At the DD-r²SCAN level, the H–P complex (H(i)–P(Si)) in β-Si3N4 (total magnetic moment 0 μB for q = 0 and 1 μB for q = -1) (remark: it has rearranged away from the named sites; one charge is never the lowest (negative U); such values missed their lab check) shows a vertical emission energy if radiative (electron capture at charge 0) of 0.12 eV, a vertical photoionization energy (electron release from charge -1) of 4.12 eV, a vertical emission energy if radiative (hole capture at charge -1) of 2.83 eV and a vertical photoionization energy (hole release from charge 0) of 6.83 eV. At the scalar-relativistic LDA level, the zinc–palladium neutral-atom pair in isolation (lowest-lying state found, central collision (b = 0), energy in the centre-of-mass frame) (remark: not checked against measurements) shows a distance of closest approach (at 1000 eV) of 0.614 Å and a distance of closest approach (at 3000 eV) of 0.4445 Å. According to r²SCAN + transition-state theory, interstitial H in amorphous In-Zn-O with an In/Zn atomic ratio of 5/1 (number of atoms: 174, sample index: 1) (remark: a learned potential made the glass; the activation energy is too high, to judge by measurements) has a log10 of the defect's diffusivity in cm²/s (charge +1, at 100 °C) of -17.4, a log10 of the defect's diffusivity in cm²/s (charge +1, at 200 °C) of -14.2, a log10 of the defect's diffusivity in cm²/s (charge +1, at 300 °C) of -12.2 and a log10 of the defect's diffusivity in cm²/s (charge +1, at 400 °C) of -10.7. According to PBEsol ΔSCF on HSE06 geometries, a Si atom (bonded to 4 C at 1.81 to 1.92 Å; bonded to the added C; 3.0 Å into the 4H-SiC from the interface at the Si face (0001) of 4H-SiC) at interstitial C (charge -1; spin moment 1 μB; 3.1 Å into the 4H-SiC from the interface at the Si face (0001) of 4H-SiC) in a stack of SiO2 on 4H-SiC(0001) and (000-1) (remark: atoms' shifts narrowly missed their lab check; one small model of the interface; the mean of any spin-split line; the frozen core made Si's shifts 12% too large in test molecules) has a core-level Si 2p binding-energy shift (relative to the same atom without the defect) of -0.56 eV.